Computed values

## rhodium cluster (n = 2) on a bare MgO(100) substrate, most stable flat-lying geometry
r2SCAN+rVV10 results
d_min(Rh-Rh) in the cluster: 2.31 Å
shortest distance to a surface O atom: 2.14 Å
q_B(cluster): -0.36 e
Σm_Hirshfeld over the cluster atoms (spin only): 3.8 μ_B
adhesion energy relative to the free cluster frozen in its supported geometry (positive = bound): 2.41 eV

## amorphous Ga-Zn oxide (Ga:Zn = 1:5), O atom (bonded to 1 Ga and 2 Zn at 1.84 to 1.95 Å), defect-free, quenched sample 2
LAK on r2SCAN geometries results
remark: such values missed their lab check; a learned potential made the glass; the sign means little, as η is near 1
¹⁷O quadrupolar coupling constant C_Q: -4.35 MHz

## dried non-crystalline SiO₂ featuring exposed, strained Si sites and free OH groups at an areal density of 1.4 nm⁻², butanethiol adsorbed, cell footprint 1.45 nm²
optB88-vdW//r2SCAN+rVV10 results
remark: not checked against measurements; one patch of a glass that a learned potential made; the slab has a lower form
adsorption energy for molecular (undissociated) adsorption, negative if favourable: -1.35 eV

## bare Cu(111) surface, reaction [C2F3O2]* + HfCp(NMe2)3 → NMe2* + [C2F3O2]Hf(C5H5)(NMe2)2* (HfCp(NMe2)3 = (cyclopentadienyl)tris(dimethylamido)hafnium) at a full inhibitor layer of CF3COOH (bound by CF3COOH → C2O2F3* + ½ H2; 6.1 per nm²), less one molecule per cell,, cell footprint 1.48 nm²
r2SCAN+rVV10 results
remark: not checked against measurements; from a constrained structure, not a true saddle
ΔE_TS (vs. separated reactants): 0.87 eV

## mono-F-terminated Si(111), one F per top-layer Si, etch step ClF3(g) → ClF (near the surface, with no covalent bond to it) + 2 F (together on the site's own Si), with the surface's Si-Si (the named bond) parted (the first reaction of ClF3 near the Si-Si back bond of (*Si)3SiF), simulation cell with a 1.15 nm² cross-section parallel to the surface
r2SCAN+rVV10 results
remark: a structure isn't fully relaxed
ΔZPE of activation from the adsorbed state: -0.05 eV
ΔZPE of the transition state relative to the separated reactants: -0.03 eV

## N occupying the oxygen site in underdense a-InGaZnO₄ (ρ = 5.24 g cm⁻³), charge 0, with N bonded to Zn at 1.96 Å, Ga at 1.96 Å, In at 2.19 Å
r²SCAN results
remark: a learned potential made the glass
atoms-in-molecules (AIM) charge on that nitrogen atom: -1.14 e

## dissociation of adsorbed SiHBr₂ into SiBr₂* and H* on Si-terminated NbSi₂(101̄2)
RPBE//rev-vdW-DF2 results
forward activation barrier from the adsorbed reactant: 0.30 eV

## beta-Si₃N₄, C replacing Si (C_Si), charge +1, spin 1/2, about Cs symmetry, nucleus: N with 3 Si at 1.73 Å, 2.8 Å from the atom with the most spin, mean of 2 alike
r2SCAN on HSE06 geometries results
remark: in a test radical the isotropic part was over 25% off the all-electron value
¹⁴N isotropic hyperfine coupling constant: 1.42 MHz
dipolar hyperfine coupling T of ¹⁴N (A∥ = A_iso + 2T): 1.22 MHz

## substrate-free ultrathin HfO₂ film (polar orthorhombic Pmn21 parent phase, (011) orientation, 5 cation layers), indexed on a 3.4 × 5.1 × 3.8 Å cell, with 2 H2O taken up on each face per 43 Å² cell, faces named by its polarization as cut
one-shot HSE06 on r2SCAN+rVV10 orbitals and geometries results
remark: not checked against measurements; the film left that phase as it relaxed, and what it became depends on the search; sensitive to the arrangement of H; the k-mesh can miss a band edge
ionization potential of the positively poled surface: 7.05 eV
IP (P⁻ surface): 6.66 eV
E_vac − E_CBM at the positive polar face: 1.18 eV
electron affinity of the negative polar surface: 0.78 eV
calculated E_g (counting any surface states): 5.88 eV

## GaAs (F4̄3m), arsenic on a gallium site at an antiphase domain boundary lying on (110), laterally shifted from the ideal geometry, q = 0, referenced to the corresponding bulk site
r2SCAN (VASP) results
remark: not checked against measurements; the reference site may not be converged
E_site at d = 0.9 Å from the fault center (neighbors: 1 Ga, 3 As): -0.335 eV
site energy at 3.0 Å from the fault center with 4 As neighbors: -0.181 eV
site energy at 5.0 Å from the fault center with 4 As neighbors: -0.008 eV
site energy at 7.0 Å from the fault center with 4 As neighbors: -0.084 eV

## pristine Mo(110), surface Mo atom (bonded to 10 Mo, and to N of the adsorbate; 0.1 Å above the adsorbate-free surface's top heavy atom) beside intact adsorbed BuNH2, adsorbate coverage of 0.89 per nm²
PBEsol ΔSCF on r2SCAN+rVV10 geometries results
remark: its lab check passed, but had no case like this
Mo 3d5/2 binding energy (referenced to the Fermi level, calibrated to one measured line): 227.82 eV
Mo 3d5/2 BE shift from the substrate signal: -0.08 eV

## a-Al₂O₃ with a surface OH coverage of 7.2 per nm², reaction O-[C3H9Si]* + MoOF4 → O-MoOF3* + [C3H9Si]F at a full inhibitor layer of (dimethylamino)trimethylsilane (bound by SiMe3(NMe2) + H* → SiC3H9* + C2H7N; 2.7 per nm²), less one molecule per cell,, lateral cell area 1.11 nm², under 10 Pa of gas
transition-state theory on HSE06-D3(BJ)//r2SCAN+rVV10 results
remark: not checked against measurements; an unconfirmed saddle; one patch of a glass that a learned potential made; the slab has a lower form; with estimated vibrations
log10 of net reaction events per site per second at 250 °C, disregarding competing reactions: 0.6
log10 of net reaction events per site per second at 400 °C, disregarding competing reactions: 0.7
log10 of net reaction events per site per second at 550 °C, disregarding competing reactions: 0.4

## missing oxygen atom in amorphous Ga-Zn oxide with an Ga-to-Zn atomic ratio of 2:1, 168-atom supercell, sample 2, E_F at the CBM, referenced to ½O₂
DD-PBE0 results
remark: a learned potential made the glass; not checked against measurements
sum of the lowest formation energy and the long-range migration barrier, charge +2: 6.38 eV

## bare Rh(111), Zr atom (bonded to 3 N and 5 C) of intact adsorbed ZrCp(NMe2)3, coverage 1.01 per nm²
RPBE ΔSCF on r2SCAN+rVV10 geometries results
remark: not checked against measurements; less sure for a transition metal in a compound
core-level Zr 3d5/2 binding-energy shift (relative to Zr bonded to 3 N and 5 C in gaseous ZrCp(NMe2)3, after adding the adsorbate-free surface's work function): 0.15 eV

## the gas-phase dissociative ionization e⁻ + MoO2FCl → MoOFCl + O⁺ + 2 e⁻
B2GP-PLYP-D3(BJ)//ωB97X-D3(BJ) results
remark: not checked against measurements
minimum energy thermochemically required for the reaction at 0 K: 20.14 eV

## dissociative ionization of gaseous HfCl₄(AsH₃) by electron impact to give HfCl₄ + AsH₃⁺ + 2 e⁻
ωB97M-V//ωB97X-D3(BJ) results
remark: not checked against measurements
minimum energy thermochemically required for the reaction at 0 K: 9.99 eV

## reaction Ti(CH3NCH2)(N(CH3)2)Cl2* → Ti(N(CH3)2)Cl2* + CH3NCH2* on Al-terminated Al3Ti(110)
harmonic transition-state theory on optB88-vdW//rev-vdW-DF2 results
remark: the same calculation in rev-vdW-DF2 missed its lab check on barriers
log10 k_fwd (s⁻¹) at 200 °C: 9.6
log10 k_fwd (s⁻¹) at 300 °C: 10.3
log10 k_fwd (s⁻¹) at 400 °C: 10.7
log₁₀(k_−1/s⁻¹), reverse step, per site with θ = 1 for each reacting adsorbate, T = 300 °C: 10.6

## normal spinel MgAl₂O₄, Li replacing Mg (Li_Mg)
DD-RSH-CAM results
remark: a lower state may be missing; the host's gap may be too wide; this method missed its lab check
acceptor level (−1/0) above E_v: 2.58 eV
acceptor level (−1/0) below E_c: 6.66 eV

## bare (1̄11) surface of monoclinic ZrO₂, surface Zr atom (bonded to 6 O, and to N of the adsorbate; 0.9 Å below the adsorbate-free surface's top heavy atom; one of 2 alike) beside intact adsorbed Hf(NMe2)4, adsorbate coverage of 0.75 per nm²
r2SCAN ΔSCF on r2SCAN+rVV10 geometries results
remark: its lab check passed, but had no case like this; its calibration, in a metal, may not carry over; less sure for a transition metal in a compound
E_B(Zr 3d5/2) (adsorbate-free surface E_vac = 0, calibrated to one experimental line): 186.44 eV

## 4H-SiC, Ti replacing Si (Ti_Si), 1×10²⁰ cm⁻³ neutral defects on silicon k sites in 4H, averaged over crystal directions
HSE06 (partly with r2SCAN force constants) + T-matrix and Boltzmann transport results
remark: the same calculation in r2SCAN missed its lab check; from a small supercell, whose images affect the defect strongly
relative reduction in κ_ph (300 K): 46 %
extra thermal resistivity at T = 300 K: 1.8 m K/kW

## pristine RuAl (110) facet, C atom (bonded to 2 H, C and Ga, and to Ru of the surface) of intact adsorbed GaEt3, adsorbate coverage of 1.00 per nm²
r2SCAN ΔSCF on r2SCAN+rVV10 geometries results
remark: not checked against measurements; partly dissociated, with a bond stretched by over 18%; at best metastable, as a reacted form is lower
core-level C 1s binding-energy shift (relative to C bonded to 2 H, C and Ga in gaseous GaEt3, after adding the adsorbate-free surface's work function): -1.19 eV
initial-state part of the C 1s shift (relative to C bonded to 2 H, C and Ga in gaseous GaEt3, after adding the adsorbate-free surface's work function): 1.32 eV
final-state (screening) part of the C 1s shift (relative to C bonded to 2 H, C and Ga in gaseous GaEt3, after adding the adsorbate-free surface's work function): -2.51 eV

## reaction Ru(CH2CHCH2)2(cod)* → Ru(CH2CHCH2)2* + cod* on Ru(0001), cod: 1,5-cyclooctadiene
rev-vdW-DF2 results
remark: this method puts whole depositions too far uphill
reaction energy with each species adsorbed separately: -2.53 eV

## gas-phase reaction Si(NHEt)(OMe)3 → SiH(OMe)3 + HN=CHMe
ωB97M(2)//PBE0-D3(BJ) results
remark: not checked against measurements
ΔH‡ (298 K), one step: 317.9 kJ mol⁻¹

## isolated Cr⁰–Nb⁰ atom pair, lowest electronic state found, classical scattering, repulsive part of the potential, vs. center-of-mass energy
scalar-relativistic ωB97M-V results
remark: not checked against measurements
cross section for momentum transfer at an energy of 100 eV: 3.51 Å²
cross section for momentum transfer at an energy of 300 eV: 2.32 Å²
cross section for momentum transfer at an energy of 1000 eV: 1.33 Å²
cross section for momentum transfer at an energy of 3000 eV: 0.683 Å²

## wurtzite CdS (P63mc), As on Cd's site
HSE06 results
remark: a charge may not be stable
zero-phonon line for electron capture in charge state +2: 1.89 eV
lattice relaxation energy for electron capture by the +2 charge state: 0.56 eV
mean phonon energy of the q → q − 1 electron-capture transition with q = +2: 37 meV
lower bound to the Huang-Rhys S factor for electron capture at a centre in charge state +2: 15.0
classical barrier height E_b for radiationless electron capture at defect charge +2: 0.79 eV
vertical emission energy for radiative electron capture by the +2 state: 1.33 eV

## cuprite (Cu₂O), Sn replacing Cu (Sn_Cu)
r²SCAN results
number of unpaired electrons (q = +1): 0.0
number of unpaired electrons (q = 0): 1
number of unpaired electrons (q = -1): 0.0
local magnetic moment on the Sn atom in charge state 0, within its PAW sphere: 0.16 μ_B

## the aqueous cleavage of the Si-O bond of Si(OH)F2-OSi(OH)3 (a cluster model of SiO2) by HF2⁻ with NH4⁺, 3 further explicit waters, etchant at 1 mol/L, its parts already together, associative path
PBE0-D3(BJ)/SMD//B3LYP-D4 results
remark: this method missed its lab check; the change with temperature is unreliable
per-bond log10 TST rate (rate in s⁻¹) for 1 M preassociated etchant at T = 80 °C: 5.8